Computed values

[r²SCAN+rVV10] AgCdBeAlS₄ (I4̄), (110) surface plane: specific surface energy = 0.71 J/m²
[r²SCAN+rVV10] Ga₂Al₂GeSb₂Te (C2), (111) surface plane (remark: may be polar): specific surface energy = 0.79 J/m²
[r²SCAN+rVV10] Th₂C (R3̄m), (0001) surface plane: specific surface energy = 0.92 J/m²
[r2SCAN meta-GGA] CuZn₂₃O₂₄ (Cmmm), (011) surface plane: specific surface energy = 0.94 J/m²
[DFT (PBEsol)] Au₂CuAl (Pmm2), (001) surface plane: specific surface energy = 1.09 J/m²
[r2SCAN meta-GGA] TaPt (Pmma), (100) surface plane: specific surface energy = 2.40 J/m²
[r2SCAN meta-GGA] LiCa7Te8F48 (I4mm), (100) surface: specific surface energy = 0.20 J/m²
[r²SCAN+rVV10] K₂Pb₂Te₃ (I2₁3), (310) surface plane (remark: perhaps lowered by a distortion): specific surface energy = 0.37 J/m²
[r2SCAN meta-GGA] GaVO4 (P-1), (001) surface: specific surface energy = 0.63 J/m²
[r2SCAN meta-GGA] CsNb₃O₆ (P6₃/mcm), (0001) surface plane: specific surface energy = 0.34 J/m²
[r2SCAN meta-GGA] ScReC2 (P63/mmc), (10-14) surface: specific surface energy = 2.65 J/m²
[r2SCAN meta-GGA] L12 Pt3In (Pm-3m), (111) surface: specific surface energy = 1.42 J/m²